First-principles data

PBE+U run on Ca₄GdGe₂Si (I4/mcm) finished: formation energy from the elements = -0.55 eV atom⁻¹